Computed values

We ran r²SCAN+rVV10 on α-quartz SiO2(0001) (9.7 geminal silanols per nm²) with adsorbed TaCl5 (molecularly adsorbed at 0.70 per nm²) and found that its length of the shortest adsorbate-to-surface Ta-O bond is 2.28 Å, its closest H···Cl hydrogen-bonding contact, surface O-H as donor is 2.17 Å and its maximum adsorption-induced Ta–Cl bond length change is 0.076 Å.
When Al_Zn-v_O in InGaZnO4 (indium gallium zinc oxide) (P2/m, monoclinic) (cation-ordered structure, O site coordinated by 2 Ga + 2 Zn, average distance 2.03 Å, total magnetic moment 1 μB for q = +2 and 0 μB for q = +1, metastable configuration for q = +2) is calculated with DD-r²SCAN (remark: one charge is never the lowest (negative U); the pair isn't bound at some charges; such barriers missed their lab check, and real ones can be far lower), the height of the crossing point above the initial-state minimum in the configuration coordinate diagram, electron capture at q = +2 is 0.12 eV, the activation barrier for capture of an electron at charge +2, Marcus model is 0.05 eV, the classical barrier for hole capture at charge state +1 (configuration-coordinate diagram) is 0.17 eV and the nonradiative hole capture barrier in the Marcus approximation, charge state +1 before capture is 0.17 eV.
When the reaction CCHCHCHCC* → CCHCCHCC* + H* on Ru(10-15) is calculated with rev-vdW-DF2 (remark: the barrier may be far too high, as the path may not begin at the reactant's lowest pose), the stretched C-H bond length in the TS geometry (bond breaking) is 1.76 Å, the TS imaginary mode frequency with a frozen slab (absolute value) is 314 cm-1, the total net Bader charge of the adsorbed species in the TS geometry is -1.60 e and the E_ZPE(TS) − E_ZPE(IS) is -0.20 eV.
We ran hybrid DFT (HSE06) on interstitial Al in GeAsSe (Pnna) (remark: a lower state may be missing; this method missed its lab check) and found that its (+3/+1) transition level above the valence band is 1.13 eV, its (+3/+1) transition level below the conduction band is 1.18 eV, its (+1/−1) transition level above the valence band is 1.56 eV and its (+1/−1) transition level below the conduction band is 0.75 eV.
When a Mo atom (in Cl4Mo; bonded to 4 Cl, and to 2 O of the surface) of reacted MoCl5 (split into Cl4Mo (on Mo and O) and Cl (on Mo)) on Mo(110)-(2×1)-O (θ = 1/2, 3-fold hollow sites) (at a coverage of 0.89/nm²) is calculated with PBEsol ΔSCF on r²SCAN+rVV10 geometries (remark: not checked against measurements; other products may be lower; about the mean of a spin-split line; less sure for a transition metal in a compound), the Mo 3d5/2 binding energy plus the adsorbate-free surface's work function minus the 3d5/2 binding energy of Mo bonded to 6 C in gaseous molybdenum hexacarbonyl is -0.93 eV.
We ran r²SCAN+rVV10 on the reaction [C4H10O3P]H* + HfCl4 → [C4H10O3P]HfCl3* + HCl at a full inhibitor layer of butylphosphonic acid (bound by BuPO3H2 + OH* → PC4H10O3* + H2O; 3.3 per nm²) on amorphous HfO2 surface bearing 6.7 OH groups per nm² (in-plane cell area 1.19 nm²) (remark: not checked against measurements; one patch of a glass that a learned potential made) and found that its ΔEr for forming the adsorbed products from the non-interacting reactants is -0.77 eV.